| formula | case | method | remark | wave number (harmonic) [cm^-1] |
|---|---|---|---|---|
| OH-terminated α-cristobalite SiO₂(101) with 4.9 single Si-OH groups per nm² | band of the O-H stretch of hydrogen-bonded OH bonded to Si and Ta (one mode per cell) at the reacting site before the step Ta-O-H* + HfCl4 → Ta-O-HfCl3* + HCl (earlier: TaCl5 binds at O-H and loses Cl as HCl, then H2O replaces the grafted group's Cl with OH, releasing HCl (four times)), 1.6 nm² cell | rev-vdW-DF2 | such values missed their lab check in r2SCAN+rVV10 | 3517 |